| Formula | Symmetry | Theory | Result |
|---|---|---|---|
| cubic Ni6SiO8 | Fm-3m | r2SCAN+U | largest atomic magnetic moment 1.66 Bohr magnetons; magnetisation μ0M 0.00 T; magnetic energy difference ΔE = E_other − EFM (lowest-energy other order) -96.1 meV per magnetic atom |
| tetragonal Lu2Fe3CoSi4 | P4/nmm | r²SCAN | E_form -0.6 eV atom⁻¹ |